Crystal	Space group	Case	Functional	Mean tensile surface stress (τ_11 + τ_22)/2 [N/m]
CsCl-type PdAl(110)	-	outermost layer PdAl, subsurface PdAl	DFT-r2SCAN	3.1
Cs2HfI6(110)	Fm-3m, no. 225	outermost layer a half layer of I, subsurface Cs2HfI2	r2SCAN+rVV10	0.0